Simulation summary

At the HSE06 level, the complex formed by the aluminum vacancy and hafnium replacing aluminum in α-Al2O3 (space group #167) (charge -3, spin 1/2, about C1 symmetry, nucleus: Al with 6 O at 1.85 to 2.01 Å, 3.62 Å from the atom with the most spin) shows a ²⁷Al nuclear quadrupole coupling constant (NQCC) of -5.81 MHz, an asymmetry parameter of the electric-field-gradient (EFG) tensor of 0.43, a Voronoi spin population of the atom of 0.006 electrons, a s-orbital spin population in the atom's PAW sphere of 0.003 electrons, a p-orbital spin population in the atom's PAW sphere of 0.003 electrons and a d-orbital spin population in the atom's PAW sphere of 0.001 electrons.